DFT results

Si30C10O55H30 model of organosilicate glass (SiCOH) with a methyl-to-silicon ratio of 1:3, reaction Si-CH3 + H2O → Si-OH + CH4 of one molecule with one Si-CH3 bond, at one 1.83 Å bond picked for a low transition state, with the attacked Si bonded to 3 O and 1 C, and the leaving C to 3 H and 1 Si at angles of 109°, 111° and 113° to the bond, in the product by r2SCAN+rVV10 (remark: the glass is a bond-switching model) -> r(Si_attacked–O_molecule) 1.61 Å
Si44N62H26 supercell representing amorphous SiN:H with 20 at% H, reaction Si-H + CH3OH → Si-OCH3 + H2 of one molecule with one Si-H bond, at one 1.48 Å bond picked for a low transition state, with the attacked Si bonded to 1 H and 3 N, and the leaving H to 1 Si, in the product by r2SCAN+rVV10 (remark: the glass is a bond-switching model) -> r(Si_attacked–O_molecule) 1.63 Å
amorphous Si40C44H60 (SiC:H, [H] = 42 at.%), reaction Si-H + H2O → Si-OH + H2 of one molecule with one Si-H bond, at one 1.49 Å bond picked for a low transition state, with the attacked Si bonded to H at 1.49, C at 1.86, C at 1.90 and C at 1.92 Å, and the leaving H to 1 Si, in the product by r2SCAN+rVV10 (remark: the glass is a bond-switching model) -> r(Si_attacked–O_molecule) 1.65 Å
hydrogenated amorphous silicon carbonitride (a-SiCN:H, 39 at.% H, Si36N22C28H54 cell), reaction Si-H + H2O → Si-OH + H2 of one molecule with one Si-H bond, at one 1.48 Å bond picked for a low product, with the attacked Si bonded to 2 H, 1 N and 1 C, and the leaving H to 1 Si, in the product by r2SCAN+rVV10 (remark: the glass is a bond-switching model) -> r(Si_attacked–O_molecule) 1.62 Å